r2SCAN + spin-orbit coupling run on Cd5(BO3)3Cl (space group Cm, monoclinic) finished: valence-band spin splitting = 4 meV, conduction-band spin splitting = 0.00 meV